1. SrZr0.75Sn0.25O3/KNbO3 on SrZr0.75Sn0.25O3(001): a dielectric-dependent hybrid + SOC (remark: this method failed a lab check: barrier for electrons) conduction-band offset (KNbO<sub>3</sub> minus SrZr<sub>0.75</sub>Sn<sub>0.25</sub>O<sub>3</sub>) -2.75 eV
2. Cd<sub>2</sub>Ge<sub>2</sub>AsP<sub>3</sub> (C2): DFT-r2SCAN density 4.83 g/cm3, E<sub>hull</sub> (compound itself excluded from the hull) 3 meV/atom, cohesive energy (E<sub>coh</sub>) 3.03 eV atom⁻¹
3. monoclinic copper germanium sulfide (010)/cubic germanium telluride (110) stack, lattice match 2: r2SCAN+rVV10 work of separation (WoS) 0.419 J/m^2, minimum interfacial distance 2.44 Å, interface dipole barrier 0.242 eV
4. CoBe<sub>3</sub> (I4/mmm): r2SCAN+rVV10 −ΔE for reaction with Mg(s) 0.00 eV per Mg atom, mass of Mg taken up in step 1 relative to initial sample mass 0.0 %
5. rhombohedral Ge<sub>4</sub>As<sub>2</sub>Te<sub>7</sub> (0001)/cubic K<sub>3</sub>OI (100) stack: r2SCAN+rVV10 work of separation (WoS) 0.643 J/m^2, minimum interfacial distance 2.09 Å, interface dipole barrier 2.13 eV
6. R-3m KDyS2(0001) on Cmcm Ta3N5(001): r2SCAN+rVV10 work of separation (WoS) 0.705 J/m^2, minimum interfacial distance 2.64 Å, interface dipole barrier -2.95 eV
7. tetragonal InGaSb<sub>2</sub> (100) [zincblende (110)]/cubic cadmium telluride (110): r2SCAN+rVV10 with HSE06 band edges valence-band offset (InGaSb<sub>2</sub> minus CdTe) 0.761 eV, conduction-band offset (InGaSb<sub>2</sub> minus CdTe) -0.418 eV
8. tetragonal Ca<sub>4</sub>P<sub>2</sub>O (001)/titanium dioxide (100) (P4<sub>2</sub>/mnm) stack: r2SCAN+rVV10 work of separation (WoS) 0.995 J/m^2, minimum interfacial distance 2.22 Å, interface dipole barrier -1.73 eV
9. orthorhombic Rb<sub>2</sub>PtS<sub>2</sub> (001)/orthorhombic BaSiN<sub>2</sub> (010) stack: r2SCAN+rVV10 work of separation (WoS) 0.829 J/m^2, minimum interfacial distance 2.83 Å, interface dipole barrier -0.731 eV
10. monoclinic CuAl (001)/cubic yttrium sesquicarbide (100) stack: r2SCAN+rVV10 work of separation (WoS) 2.79 J/m^2, minimum interfacial distance 2.12 Å, V<sub>CPD</sub> 1.59 eV
11. BaWN<sub>3</sub> (P2<sub>1</sub>/c): DFT-r2SCAN bulk modulus K 66 GPa
12. orthorhombic antimony trisulfide (100) covered by orthorhombic molybdenum diphosphide (111): r2SCAN+rVV10 with HSE06 band edges (remark: this method failed a lab check: a barrier's change between two metals on one substrate) φ<sub>Bn</sub> 0.516 eV, φ<sub>Bp</sub> 1.27 eV